Crystal & Space group & System & Functional & Surface energy of the most stable (201) termination [J m⁻²] & Work function Φ of the (201) surface (lowest-energy termination) [eV] \\
\hline
Se$_3$Y$_4$ & Cmmm & face: (2 0 1) & r2SCAN meta-GGA & 0.57 & 2.79 \\
N$_4$Sc$_3$Zr & Cmmm & face: (2 0 1) & GGA-PBEsol & 1.43 & 2.56 \\